DFT results

When EuAlH5 (No. 19) is calculated with DFT-HSE06, the calculated least direct gap is 2.30 eV.

We ran DFT-r2SCAN on K3O(NO2) (No. 108) and found that its electron density of states mass is 16 m_e, its effective density of conduction states at 300 K is 1.5e+21 per cm³, its distance to the next conduction band is 0.00 eV, its hole mass is 2.1 m_e, its hole density of states mass is 3.7 m_e and its effective density of valence states at 300 K is 1.8e+20 per cm³.

When Ca2La2N3 (No. 12) is calculated with DFT-r2SCAN, the elastic constant (C11) is 152 GPa, the elastic constant (C12) is 46.4 GPa, the elastic constant (C13) is 33.2 GPa, the elastic constant (C22) is 162 GPa, the elastic constant (C23) is 38.2 GPa and the elastic constant (C33) is 129 GPa.

When ScTaVO6 (No. 102) is calculated with r2SCAN+U, the hole mass (in the ab plane) is 4.6 m_e and the hole mass (along c) is 33 m_e.

We ran r2SCAN+rVV10 on In3Sb (No. 47) and found that its mean Bader charge (In) is 0.15 e and its mean Bader charge (Sb) is -0.45 e.

When NaPbN (No. 2) is calculated with DFT-HSE06, the calculated band gap is 0.0 eV.

We ran DFT-r2SCAN on Li2CaCdCl6 (No. 146) and found that its nearest neighbours (Li–Cl) is 2.47 Å, its nearest neighbours (Cd–Cl) is 2.60 Å and its nearest neighbours (Ca–Cl) is 2.70 Å.

We ran DFT-r2SCAN on Sc2Pt2In3Ge (No. 8) and found that its reflectance (450 nm) is 51 %, its reflectance (550 nm) is 53 %, its reflectance (633 nm) is 55 % and its reflectance (650 nm) is 55 %.